r²SCAN run on SiC [P63mc], B_Si at the C core of the vacancy-type Frank partial, 4H polytype, b = 1/4[0001], ξ along ⟨11-20⟩, faulted (0001) plane, lowest-energy core among those searched, 12.3 Å line length per defect (remark: this method missed its lab check in Si) finished: defect–dislocation interaction energy at EF = Eg/2 above the VBM, attraction counted as positive, charge 0 at the core and -1 in bulk = 1.54 eV, defect–dislocation binding energy for q = 0, positive for attraction = 2.73 eV, defect–dislocation binding energy for q = -1, positive for attraction = 1.05 eV
HSE06 on r²SCAN geometries run on Si [Fd-3m], In at an Si lattice site, negative Frank partial (vacancy type),, Burgers vector 1/3⟨111⟩, line along ⟨110⟩, fault plane (111), core structure: 5/7 ring, with every atom fourfold, one defect per 15.4 Å of line (remark: the same calculation in r2SCAN missed its lab check) finished: defect–dislocation interaction energy at EF = Eg/2 above the VBM, attraction counted as positive, charge +1 at the core and -1 in bulk = 1.16 eV, defect–dislocation binding energy for q = 0, positive for attraction = 1.53 eV, defect–dislocation binding energy for q = -1, positive for attraction = 1.04 eV
dielectric-dependent r²SCAN hybrid on r²SCAN geometries run on InP [F-43m], C on P's site at the P core of the 90° Shockley partial, Burgers vector 1/6⟨112⟩, line along ⟨110⟩, glide plane (111), core structure: glide set, with the double-period reconstruction, one defect per 16.7 Å of line (remark: the same calculation in r2SCAN missed its lab check in Si; includes the potential of a charged line, which depends on the cell) finished: defect–dislocation binding energy for q = -1, positive for attraction = 0.62 eV
dielectric-dependent r²SCAN hybrid on r²SCAN geometries run on GaAs [F-43m], Ga_As at the Ga-core Lomer edge dislocation, Burgers vector 1/2⟨110⟩, line along ⟨110⟩, glide plane (001), core structure: 5/7 ring, one defect per 16.0 Å of line (remark: the same calculation in r2SCAN missed its lab check in Si; may be much too strong, as the cell's other dislocations add to the shear; the crystal between the cell's cores is strongly sheared) finished: dislocation binding energy (positive = attractive), EF at 47% of the gap above the VBM, charge 0 at the core and -1 in the bulk = 0.72 eV